Calculations on BaFeP [P4/nmm] with HSE06 yield a DOS near E<sub>F</sub> (about ±0.2 eV) of 0.511 states/eV per atom. With PBEsol, we obtain for a (010) film of Ba2YS3 (about 13 Å thick (on the ordered crystal's own axes), with Se for the outermost S) a DOS near E<sub>F</sub> (about ±0.2 eV) of 0.395 states/eV per atom. With r2SCAN, we obtain for a (101) film of Sr6Sb3O2 (about 15 Å thick (on the ordered crystal's own axes), with C for the outermost O) a DOS near E<sub>F</sub> (about ±0.2 eV) of 0.792 states/eV per atom. Calculations on Al<sub>3</sub>TaTi<sub>2</sub> [Cmmm, #65] with HISS yield a DOS near E<sub>F</sub> (about ±0.2 eV) of 0.451 states/eV per atom. Calculations on CCrNZr [R3m, #160] with r2SCAN (remark: not the ground state) yield a DOS near E<sub>F</sub> (about ±0.2 eV) of 0.302 states/eV per atom, an average v<sub>F</sub> of 4.052 10⁵ m/s, a near-E<sub>F</sub> spin polarization of 55.58 % and a largest local magnetic moment (spin contribution) of 2.638 μB. With PBEsol, we obtain for the (100) surface of TaMo3CN [Imm2] (8.5 Å film) a DOS near E<sub>F</sub> (about ±0.2 eV) of 0.638 states/eV per atom. With r2SCAN, we obtain for the (11-20) CPbZr<sub>2</sub> surface [P6<sub>3</sub>/mmc, #194] (film thickness 8.4 Å) a DOS near E<sub>F</sub> (about ±0.2 eV) of 0.482 states/eV per atom. With HSE06, we obtain for the (11-20) surface of TiAgIn [P63/mmc] (7.0 Å film) a DOS near E<sub>F</sub> (about ±0.2 eV) of 0.698 states/eV per atom. With HSE06, we obtain for the (010) Ge<sub>3</sub>Pt<sub>6</sub>Si surface [Amm2, #38] (film thickness 7.0 Å) a DOS near E<sub>F</sub> (about ±0.2 eV) of 0.386 states/eV per atom. Calculations on the (001) surface of Ba2InO4 [I4/mmm] (19.8 Å film) with SG4 yield a DOS near E<sub>F</sub> (about ±0.2 eV) of 1.283 states/eV per atom. With HLE17, we obtain for a (0001) slab of AlCuMg<sub>2</sub> (film thickness ~13 Å, plane indexed on the ordered lattice, Ca replacing the outermost Mg atoms) a DOS near E<sub>F</sub> (about ±0.2 eV) of 0.498 states/eV per atom. Calculations on a (10-10) slab of triiron aluminide (approximately 9 Å in thickness, {10-10}-oriented in the parent hexagonal frame, ruthenium in place of the outermost iron) with MS-B86bl yield a DOS near E<sub>F</sub> (about ±0.2 eV) of 0.865 states/eV per atom, a near-E<sub>F</sub> spin polarization of -17.82 % and a largest local magnetic moment (spin contribution) of 2.305 μB. Calculations on the (010) La<sub>2</sub>NiSn<sub>4</sub> surface [Amm2, #38] (film thickness 11.3 Å) with r2SCAN yield a DOS near E<sub>F</sub> (about ±0.2 eV) of 0.724 states/eV per atom. With PBEsol, we obtain for a (100) slab of hafnium digermanide (approximately 8 Å thick, with Sn on the outermost Ge sites) a DOS near E<sub>F</sub> (about ±0.2 eV) of 0.622 states/eV per atom. Calculations on a (110) slab of NbSbTi<sub>2</sub> (film thickness ~10 Å, plane indexed on the ordered lattice, As replacing the outermost Sb atoms) with PBEsol yield a DOS near E<sub>F</sub> (about ±0.2 eV) of 1.046 states/eV per atom. With r2SCAN+SOC, we obtain for the (110) C<sub>5</sub>Nb<sub>4</sub>V surface [C2/m, #12] (film thickness 5.9 Å) a DOS near E<sub>F</sub> (about ±0.2 eV) of 0.490 states/eV per atom. With r2SCAN, we obtain for AsMoP [Cmc2<sub>1</sub>, #36] a DOS near E<sub>F</sub> (about ±0.2 eV) of 0.162 states/eV per atom. With PBEsol, we obtain for the (100) MoO<sub>4</sub>Ta surface [Cmmm, #65] (film thickness 10.4 Å) a DOS near E<sub>F</sub> (about ±0.2 eV) of 0.454 states/eV per atom. With PBEsol, we obtain for a (110) film of Pd5Sn (about 9 Å thick ({111} on the underlying cubic axes), with Pt for the outermost Pd) a DOS near E<sub>F</sub> (about ±0.2 eV) of 0.931 states/eV per atom. Calculations on the (110) surface of PtIn5 [I4/mcm] (10.5 Å film) with HISS yield a DOS near E<sub>F</sub> (about ±0.2 eV) of 0.366 states/eV per atom. Calculations on the (100) Ir<sub>2</sub>Pt surface [I4/mmm, #139] (film thickness 8.2 Å) with optB88-vdW yield a DOS near E<sub>F</sub> (about ±0.2 eV) of 1.330 states/eV per atom. Calculations on the (10-10) CuPbY surface [P6<sub>3</sub>mc, #186] (film thickness 7.9 Å) with r2SCAN+rVV10 yield a DOS near E<sub>F</sub> (about ±0.2 eV) of 0.529 states/eV per atom. With r2SCAN+SOC, we obtain for the (110) surface of Sc4Pd5Ag [P4/mmm] (9.3 Å film) (remark: doubtful) a DOS near E<sub>F</sub> (about ±0.2 eV) of 0.490 states/eV per atom. Calculations on the (110) CuGeSr surface [I4<sub>1</sub>md, #109] (film thickness 6.1 Å) with PBEsol yield a DOS near E<sub>F</sub> (about ±0.2 eV) of 0.773 states/eV per atom.